{"formula": "amorphous SiO2 with 4.1 OH per nm²", "case": "Si atom (in a molecule with no bond to the surface; bonded to 3 Cl and Si; one of 2 alike) of intact adsorbed Si2Cl6, coverage 0.69 per nm²", "xc": "r²SCAN ΔSCF on r²SCAN+rVV10 geometries", "remark": "not checked against measurements; one small patch, and a learned potential made the glass; the surface is metastable, as it has a lower form", "Si 2p3/2 binding energy minus that of Si bonded to 3 Cl and Si in gaseous Si2Cl6 [eV]": -0.55, "initial-state Si 2p3/2 CLS vs. Si with 3 Cl and one Si as nearest neighbors in Si2Cl6 vapor [eV]": 0.10, "final-state contribution to the Si 2p3/2 core-level shift relative to Si bonded to 3 Cl and Si in gas-phase Si2Cl6 [eV]": -0.65}
{"formula": "clean amorphous Al2O3 surface", "case": "Si atom (in SiH3; bonded to 3 H, and to O of the surface) of reacted SiH4 (split into SiH3 (on O) and H (on Al)), surface coverage 0.90 nm⁻²", "xc": "HSE06 ΔSCF on r²SCAN+rVV10 geometries", "remark": "not checked against measurements; one small patch, and a learned potential made the glass; other products may be lower", "XPS chemical shift of Si 2p3/2 vs. Si bonded to 4 H in SiH4(g) [eV]": 0.29}
{"formula": "hydroxylated monoclinic HfO2(-111), with 2.3 terminal OH and 2.3 bridging OH per nm²", "case": "Si atom (bonded to N and 3 C) of intact adsorbed SiMe3(NMe2), coverage 0.76 per nm²", "xc": "HSE06 ΔSCF on r²SCAN+rVV10 geometries", "remark": "not checked against measurements", "E_B(Si 2p3/2) − E_B(Si 2p3/2, Si bonded to N and 3 C in SiMe3(NMe2) gas) [eV]": 0.07}